crystal  system  functional  remark  result
SiO2 (amorphous, 4.1 surface OH per nm²)  C atom (in C3H9HfNO; bonded to 3 H and C) of the adsorbed product of the step (O)2Hf(NEtMe)2* + H2O → (O)2Hf(NEtMe)(OH)* + HNEtMe (earlier: Hf(NEtMe)4 binds at O-H and loses NEtMe as HNEtMe, then the grafted group loses NEtMe as HNEtMe to another O-H), θ = 0.69 nm⁻²  r²SCAN ΔSCF on r²SCAN+rVV10 geometries  not checked against measurements; one small patch, and a learned potential made the glass; the surface is metastable, as it has a lower form; the product may have lower forms  BE(C 1s) − BE(C 1s of C bonded to 3 H and one C in Hf(NEtMe)4 gas) -0.13 eV; initial-state part of the C 1s shift (relative to C bonded to 3 H and C in gaseous Hf(NEtMe)4) 0.38 eV; final-state (screening) part of the C 1s shift (relative to C bonded to 3 H and C in gaseous Hf(NEtMe)4) -0.51 eV
Ru(0001), with a quarter layer of O in hcp hollows (2×2)  C atom (bonded to H and 2 C; one of 4 alike) of intact adsorbed benzotriazole, coverage 0.99 per nm²  RPBE ΔSCF on r²SCAN+rVV10 geometries  not checked against measurements  core-level C 1s binding-energy shift (relative to C bonded to H and 2 C in gaseous benzotriazole, 1.38 and 1.40 Å from its heavy neighbours, after adding the adsorbate-free surface's work function) -1.50 eV
alpha-aluminum(III) oxide  pair made of H in an interstitial position and a C atom occupying an Al lattice site, charge +2, atom: C with 3 O at 1.29 Å, part of the defect  r²SCAN ΔSCF  such values missed their lab check; less sure, as charge may have moved towards the hole  C 1s core-level binding energy shift relative to substitutional C on the Al site in charge state +1 0.37 eV; final-state component of the C 1s CLS (vs. C_Al with q = +1) 0.15 eV
HfO2(-111) (monoclinic, hydroxylated, 2.3 terminal OH nm⁻² + 2.3 bridging OH nm⁻²)  C atom (in C6H17HfN2O; bonded to 3 H and C; one of 2 alike) of the adsorbed product of the step O-Hf(NEtMe)3* + H2O → O-Hf(NEtMe)2(OH)* + HNEtMe (earlier: Hf(NEtMe)4 binds at O-H and loses NEtMe as HNEtMe), θ = 0.76 nm⁻²  r²SCAN ΔSCF on r²SCAN+rVV10 geometries  not checked against measurements; the product may have lower forms  BE(C 1s) − BE(C 1s of C bonded to 3 H and one C in Hf(NEtMe)4 gas) -0.10 eV; initial-state part of the C 1s shift (relative to C bonded to 3 H and C in gaseous Hf(NEtMe)4) 0.55 eV; final-state (screening) part of the C 1s shift (relative to C bonded to 3 H and C in gaseous Hf(NEtMe)4) -0.65 eV
bare (0001) β-Si3N4  C atom (bonded to 3 H, and to Si of the surface) of intact adsorbed InMe3, θ = 0.67 nm⁻²  r²SCAN ΔSCF on r²SCAN+rVV10 geometries  not checked against measurements; the surface is metastable, as it has a lower form; partly dissociated, with a bond stretched by over 18%; at best metastable, as a reacted form is lower  C 1s core-level shift (CLS) referenced to C with 3 H and one In as bonded neighbors in the free TMIn molecule 0.35 eV; initial-state part of the C 1s shift (relative to C bonded to 3 H and In in gaseous InMe3) 1.30 eV; final-state (screening) part of the C 1s shift (relative to C bonded to 3 H and In in gaseous InMe3) -0.95 eV